First-principles data

An ordered monolayer of the phosphonic acid C12H24F3O3P (R-PO(OH)2 → RPO3H* + H*, R = 12,12,12-trifluorododecyl, H* on a surface anion) on clean rutile TiO2(110) was studied in BEEF-vdW on rev-vdW-DF2 geometries (remark: not checked against measurements; sensitive to the slab's thickness; a small difference, which magnifies errors; at one density or more, protons moved, so the layer isn't quite the equation's product), where its reaction energy per additional molecule as coverage goes from 2.61 to 3.49 nm⁻² (negative if favourable) equals -1.8 eV.